First-principles data

orthorhombic Y2P [Pnma] was studied in DFT-r2SCAN, where its Vzz(P) equals 2.46 ×10²¹ V/m² and its ηQ(P) equals 0.49.